According to PBEsol+D3, the (1 0 0) surface plane of AgK₄Cl₅ (I4) (film 14.3 angstroms in thickness) (remark: doubtful: it includes the strain energy of another functional's geometry) has a surface formation energy of 0.35 J/m2.
At the PBEsol+D3(BJ) level, CuAsO₂ (P1̄) (remark: doubtful: it includes the strain energy of another functional's geometry) shows a formation energy from the elements of -0.74 eV/atom.
According to DFT-PBEsol, a (001) film of MoNb₂Ti₄ (approximately 12 Å in thickness, {11-20}-oriented in the parent hexagonal frame, vanadium in place of the outermost niobium) has a near-Fermi-level density of states (DOS, window half-width ≈ 0.2 eV) of 1.530 states/eV per atom.
At the MACE-MPA-0 (machine-learned potential) level, the (001) surface of Ni2PtF8 (C2/m) (12.5 Å film) (remark: not the ground state) shows a surface formation energy of 0.23 J/m2.
At the DFT-HSE06 level, Re_Mo (14-fold site) in Mo₃Ta₂ (I4/mmm) (site fraction 1/15) (remark: doubtful: it includes the strain energy of another functional's geometry) shows a ΔE_sub of -0.65 eV.
At the DFT-r2SCAN level, CoFe₇B₄ (Amm2) shows a near-Fermi-level density of states (DOS, window half-width ≈ 0.4 eV) of 0.482 states/eV per atom, a spin polarization P close to the Fermi level of -47.25 % and a largest on-site spin moment of 2.665 Bohr magnetons.
According to DFT-r2SCAN, Hg_Ga in GaRh₂BaAs (I4mm) (site fraction 1/5) has a lattice parameter a of 4.224 Å, a length of lattice vector c of 12.07 Å, a doped-site bond distance d_avg, averaged over the 4 nearest neighbours of 2.732 Å and an atomic volume change ΔΩ/Ω_0 of 0.856 %.
According to DFT-HSE06, the (1 0 0) surface plane of La₂SbTe₃ (P4/nmm) (film 8.8 angstroms in thickness) has an ionisation energy of 4.92 eV.